When a complex of a Ga vacancy and an O substitutional on N in wurtzite GaN (No. 186) (charge -1, spin 1/2, about C1 symmetry, nucleus: Ga with 4 N at 1.92 to 1.96 Å, 1.92 Å from the atom with the most spin) is calculated with DD-PBE0 on HSE06 geometries, the e²qQ/h for ⁶⁹Ga is 13.8 MHz and the net unpaired spin inside the atomic Voronoi polyhedron is -0.005 electrons.